Computed values

rhombohedral Li$_{2}$MgZnH$_{6}$ (space group R3, No. 146) by MACE-MPA-0 (machine-learned potential) => volume 9 Å³/atom